C$_{8}$H$_{16}$BrCoN$_{4}$O$_{5}$ [P2$_{1}$/m, No. 11] was studied in HSE, where its computed bandgap energy equals 3.12 eV.
Within r²SCAN, Sc$_{8}$Ni$_{2}$Ir [C2/m, No. 12] is found to have a reflectance at a wavelength of 450 nm of 46 %, a reflectance at a wavelength of 550 nm of 45 %, a reflectance at a wavelength of 633 nm of 49 % and a reflectance at a wavelength of 650 nm of 49 %.
Ti$_{5}$Rh$_{3}$ [Im-3m, No. 229] was studied in r²SCAN, where its interband contribution to ε$_{2}$ at 0.5 eV equals 93, its interband contribution to ε$_{2}$ at 0.75 eV equals 65, its interband contribution to ε$_{2}$ at 1 eV equals 60, its interband contribution to ε$_{2}$ at 1.25 eV equals 47, its interband contribution to ε$_{2}$ at 1.5 eV equals 37 and its interband contribution to ε$_{2}$ at 2 eV equals 22.
tetragonal MgCuAu6 [P4/mmm] was studied in r²SCAN, where its mean Bader atomic volume of magnesium equals 5.5 Å3, its mean Bader atomic volume of copper equals 11.7 Å3 and its mean Bader atomic volume of gold equals 19.4 Å3.
Ba$_{3}$Ag$_{4}$Au$_{4}$ [Immm, No. 71] was studied in r²SCAN, where its real permittivity ε′ at 633 nm equals -5.7 and its imaginary part of the relative permittivity at 633 nm equals 9.0.
TiFe5Al4 [P4/mmm] was studied in r²SCAN, where its 3d-projected local density of states at the Fermi level per eV per titanium atom equals 0.13, its 3d-projected local density of states at the Fermi level per eV per iron atom equals 0.77 and its 3p-projected local density of states at the Fermi level per eV per aluminum atom equals 0.12.
Sr8Mn2PtN8 [C2/m] was studied in r²SCAN, where its mean net atomic charge of Sr from Bader analysis equals 1.44 e, its mean net atomic charge of Mn from Bader analysis equals 0.87 e, its mean net atomic charge of Pt from Bader analysis equals -0.50 e and its mean net atomic charge of N from Bader analysis equals -1.60 e.
C$_{15}$H$_{10}$Cl$_{2}$O [P-1, No. 2] was studied in r²SCAN+rVV10, where its mean net atomic charge of C from Bader analysis equals 0.06 e, its mean net atomic charge of H from Bader analysis equals 0.08 e, its mean net atomic charge of O from Bader analysis equals -1.19 e and its mean net atomic charge of Cl from Bader analysis equals -0.25 e.
Within r²SCAN+U, V$_{6}$O$_{13}$ [Cm, No. 8] is found to have a shear elastic modulus of 72.1 GPa, a Young's modulus E of 190 GPa, a Poisson's ratio of 0.32, a ρ of 3.92 g cm⁻³, a bulk modulus (K) of 169 GPa and a universal elastic anisotropy (A$_{U}$) of 0.36. Experimentally, V6O13 (C2/m) has a density of 3.92 g/cm³.
Within r²SCAN+rVV10, C$_{13}$H$_{16}$N$_{6}$O [P-1, No. 2] is found to have a convex hull distance ΔE$_{hull}$ of 197 meV per atom, a cohesive energy of the solid of 4.79 eV atom⁻¹ and a ρ of 1.50 g cm⁻³.
Ba$_{5}$Au$_{2}$In [I4/mcm, No. 140] was studied in r²SCAN, where its N(E$_{F}$) equals 0.87 per eV per atom.
MgNiBr$_{4}$ [R-3m, No. 166] was studied in r²SCAN+U+rVV10, where its number of 3d electrons per nickel atom in filled states equals 8.3, its centroid of the occupied Ni 3d PDOS (E$_{VBM}$ = 0) equals -3.33 eV, its number of 4p electrons per bromine atom in filled states equals 5.6 and its centroid of the occupied Br 4p PDOS (E$_{VBM}$ = 0) equals -1.94 eV.